Calculated properties

When a two-dimensional crystal of ordered GaTe0.5Se0.5 (P63mc) (3 monolayers) is calculated with r²SCAN+D3(BJ), the hole effective mass mh* harmonically averaged over directions is 2.251 mₑ.